the reaction SiH4* → SiH3* + H* on Si-terminated C54-TiSi2(111) precovered with 8.8 Br per nm², 1.36 nm² cell; harmonic transition-state theory on optB88-vdW//rev-vdW-DF2 (remark: the same calculation in rev-vdW-DF2 missed its lab check on clean surfaces' barriers; the surface itself rearranges; an adsorbed state may be short-lived; the layer has a lower arrangement that the search missed; the barrier may be too high, as the path starts above the reactants' lowest state; counts from the reactant's rearranged layer; the top may be too high, as its layer is in a higher form than the reactant's; the search may have missed a lower arrangement of the layer; may include a further rebuilding of the surface; the layer is metastable); log10(k_rev/s⁻¹) at 300 °C, per site at unit coverages: 3.9
reaction Rh(CO)* → Rh* + CO* on Rh(111) precovered with 9.9 AlCl per nm², in-plane cell area 1.01 nm²; rev-vdW-DF2 (remark: this method missed its lab check on clean surfaces' barriers; the layer rearranges into a higher form than its reference, and a lower one may exist; an adsorbed state may be short-lived); ETS − E(separately adsorbed products): 0.75 eV
amorphous HfO2 on amorphous SiO2, Hf atom (bonded to 6 O at 1.95 to 2.36 Å and 1 F at 2.09 Å; bonded to the added F; 1.4 Å into the amorphous HfO2 from the interface) at an O vacancy with added F (charge -1; 1.6 Å into the amorphous HfO2 from the interface) in a stack; HSE06 ΔSCF (remark: atoms' shifts narrowly missed their lab check; one small model of the interface; includes a wider rearrangement of the stack; atoms move off their sites; the frozen core made Hf's shifts 21% too large in test molecules); hafnium 4f binding energy minus its average over the interior of the amorphous HfO2 lacking the defect: -0.18 eV
Mo (Im-3m, no. 229), one-dimensional strain normal to (110), laterally clamped; r2SCAN (remark: past the first instability in r2SCAN); bond length d of the most stretched Mo–Mo pair at a tensile strain of 21%: 3.123 Å; bond length d of the most stretched Mo–Mo pair at a tensile strain of 24%: 3.181 Å; bond length d of the most stretched Mo–Mo pair at a tensile strain of 27%: 3.239 Å; bond length d of the most stretched Mo–Mo pair at a tensile strain of 30%: 3.298 Å; bond length d of the most stretched Mo–Mo pair at a tensile strain of 33%: 3.357 Å; bond length d of the most stretched Mo–Mo pair at a tensile strain of 36%: 3.416 Å
[Mn(H2O)6]³⁺(aq), octahedron, 2S+1 = 5; ωB97M-V/SMD//B3LYP-D4 with no outer waters; lowest Wiberg index between manganese and an aqua ligand: 0.19; maximum Mn–OH₂ Wiberg bond index: 0.37
H interstitial near the amorphous HfO2/amorphous InGaZn4O7 interface, z = 5.8 Å into a-InGaZn4O7 (z = 0 at interface 1), nearest bonded atoms 1 O at q = +1 and 1 In at q = -1; TASK (remark: one site in one model; one charge is only metastable; the glass itself may hold the carrier; the same calculation in HSE06 missed its lab check); defect level (+1/-1) above EV of a-InGaZn4O7: 2.35 eV
Al at an Ni site in a-Ni50Ta50, averaged over sites; r2SCAN (remark: not checked against measurements; a learned potential made the glass; only 2 sites gave a value; sites were chosen for an easy hop of the host's atom); E_bind to an adjacent Ni vacancy (> 0 for attraction): -0.17 eV; Em (hop into adjacent Ni vacancy): 1.65 eV
gas-phase dissociative electron attachment e⁻ + TiCl3(OPh) → TiCl3 + OPh⁻; ωB97M-V//ωB97X-D3(BJ) (remark: not checked against measurements); thermochemical reaction threshold ΔE(0 K): 0.84 eV